DFT results

rev-vdW-DF2 run on cyclo[C(CH2CH2)CH(O)CHCHCHCH] adsorbed on Ru(10-15) (remark: this method missed its lab check) finished: energy of formation from CH4(g), H2O(g) and H2(g) = 5.76 eV
ωB97M-V//PBE0-D3(BJ) run on gas-phase reaction ZrEt(OMe)3 → ZrH(OMe)3 + C2H4 (remark: not checked against measurements) finished: ΔH‡_298K for a single step = 135.8 kJ/mol, Gibbs free energy of activation at 298 K and 1 bar (one step) = 141 kJ/mol, Gibbs free energy of activation at 500 K and 1 bar (one step) = 143 kJ/mol, Gibbs free energy of activation at 700 K and 1 bar (one step) = 146 kJ/mol
HSE06 run on cuprite (Cu2O), Co_Cu (remark: this method missed its lab check) finished: highest stable defect charge state = 1 e, lower limit of the stable charge states = 0.00 e
harmonic transition-state theory on r2SCAN+rVV10//rev-vdW-DF2 run on bond scission of adsorbed AlHCl that gives AlCl* and H* on rhodium (111) (remark: the same calculation in rev-vdW-DF2 missed its lab check on barriers; a bond is so stretched that an adsorbate may be little more than its pieces; the slab's lower magnetic state isn't used) finished: decadic logarithm of the forward rate coefficient in s⁻¹ at 200 °C = 13.0, decadic logarithm of the forward rate coefficient in s⁻¹ at 300 °C = 13.1, decadic logarithm of the forward rate coefficient in s⁻¹ at 400 °C = 13.1
a collision-limit estimate on r2SCAN-D4//PBE0-D3(BJ) run on the gas-phase reaction [Au(iPr-fmd)]2 → 2 Au(iPr-fmd), iPr-fmd: N,N'-diisopropylformamidinato (remark: not checked against measurements) finished: log10 of the upper-bound first-order rate constant (s⁻¹) in the high-pressure limit at 200 °C = -35.5, log10 of the upper-bound first-order rate constant (s⁻¹) in the high-pressure limit at 300 °C = -25.4, log10 of the upper-bound first-order rate constant (s⁻¹) in the high-pressure limit at 400 °C = -18.3
scalar-relativistic LDA run on Ga–I pair (neutral atoms, isolated), ΔE = E_pair − ΣE_atom, lowest electronic state identified (remark: not checked against measurements) finished: E_int at R = 2.2 Å = -3.665 eV
PBEsol ΔSCF on r2SCAN+rVV10 geometries run on bare NiSi(010), in the setting Pnma, whose b is the shortest axis, surface Si atom (bonded to 4 Ni and Si, and to Si of the adsorbate; 0.1 Å above the adsorbate-free surface's top heavy atom) beside reacted SiBr4 (split into Br3Si (on Ni and Si) and Br (on Si)), coverage 0.89 per nm² (remark: its lab check passed, but had no case like this; the thin slab distorts; the surface is metastable, as it has a lower form; other products may be lower) finished: binding energy of the Si 2p3/2 photoemission line (zero at the Fermi level, calibrated using one measured line) = 99.49 eV, Si 2p3/2 CLS relative to the substrate component = -0.27 eV
HSE06-D3(BJ)//r2SCAN+rVV10 run on amorphous SiO2 with 4.1 OH per nm², reaction O-H* + GeH4 → O-GeH3* + H2, 1.45 nm² cell (remark: not checked against measurements; one patch of a glass that a learned potential made; the slab has a lower form) finished: ΔE, separated reactants → adsorbed products = -0.25 eV, reaction energy between isolated reactants and isolated products = -0.18 eV, desorption energy of the gaseous by-product = 0.07 eV
LDA run on P42/nmc tetragonal Hf0.5Zr0.5O2, La on 6.25% of cation sites, compensating O vacancies on 1.56% of O sites, σ = 0, single SQS configuration, Hf15Zr15La2O63 (remark: the same calculation in r2SCAN+rVV10 missed its lab check; the tetragonal cell is distorted, and is tetragonal only on average) finished: relative energy (polar Pca2_1 phase = 0) = 4.9 meV per formula unit
ωB97M-V//ωB97X-D3(BJ) run on gas-phase dissociative electron attachment e⁻ + FeCpCl → FeCp⁻ + Cl (remark: not checked against measurements) finished: thermodynamic energy threshold E_thr at 0 K = 4.04 eV
HISS run on near-interface hydrogen interstitial in HfO2/SiO2/strained Si0.75Ge0.25(001) (lattice-matched in plane to Si), Si0.75Ge0.25 side of interface 4 with SiO2 (lower Si0.75Ge0.25(001) face), distance 0.4 Å, bonded neighbors 2 Si for charge +1 and 1 Si for charge -1 (remark: one site in one model; a metastable level in HSE06; the same calculation in HSE06 missed its lab check) finished: +1/0 CTL relative to the Si0.75Ge0.25 VBM = 0.88 eV
PBE0-D3(BJ) run on gaseous Zn(allyl)Cl finished: d_min(Zn-C), central atom to ligand = 1.932 Å, maximum Zn-C distance between the central atom and its ligands = 3.745 Å, r(Zn-Cl) between the central atom and the ligand = 2.091 Å, q_IAO of the central Zn = 1.23 e, QTAIM charge on the central Zn = 0.93 e
rev-vdW-DF2 run on dissociation of adsorbed SiI3N(CH3)2 into adsorbed N(CH3)2 and SiI3 on the Si-terminated TaSi2(10-12) surface (remark: not checked against measurements) finished: energy of reaction with all species adsorbed separately = -1.34 eV
binary-encounter-Bethe (BEB) theory on Hartree-Fock orbitals with an ωB97M-V threshold run on gaseous MoCl3(OiPr), name: trichloro(isopropoxo)molybdenum (remark: not checked against measurements; Hartree-Fock's electronic state may differ from DFT's) finished: peak electron-impact total ionization cross section (TICS) = 21.4 Å², incident electron energy at maximum ionization cross section = 78 eV
LDA run on polar orthorhombic (Pca21) Hf0.5Zr0.5O2 with Sr on 6.25% of the cation sites and compensating vacancies on 3.12% of the O sites, (001) film at 0% biaxial strain, one quasi-random Hf15Zr15Sr2O62 cell (remark: not checked against measurements) finished: a = 5.219 Å, unit-cell parameter b = 5.002 Å, lattice parameter c = 5.063 Å
PBEsol on r2SCAN geometries run on orthorhombic Hf0.5Zr0.5O2 MIM structure (W(001) electrodes, O excess of 6.0 atoms/nm²), model's only O atom bonded to two W and one Zr in the orthorhombic Hf0.5Zr0.5O2 in a stack (remark: atoms' shifts narrowly missed their lab check; one small model of the interface; the stack has a lower, rebuilt form; the shift's zero is unsure by a few tenths of an eV) finished: initial-state O 1s binding-energy shift (relative to the mean line 3 to 5.5 Å from the metal in the orthorhombic Hf0.5Zr0.5O2) = 0.45 eV